First-principles data

| crystal | symmetry | case | method | remark | result |
|---|---|---|---|---|---|
| Ir8Ge | I4/mmm | - | PET-OMat-S (machine-learned potential) | - | C44 130.1 GPa; Poisson's ratio ν_H in the Hill approximation 0.357; polycrystalline longitudinal sound velocity 4.502 km/s; shear sound speed (polycrystalline) 2.120 km/s; elastic Debye temperature θ_D 290.5 K |
| monoclinic C10H10Br4N2Zn | No. 14 | - | HSE06+D3(BJ) | doubtful | harmonic mean of the directional hole effective masses 9.333 m_0 |
| hexagonal Ti4InN2S | No. 187 | -1.2% (11-20) biaxial strain | HSEsol | - | cell volume per atom 12.5 Å^3/atom |
| CdIrNiGa | F-43m | - | HSEsol | - | theoretical energy gap 0.00 eV |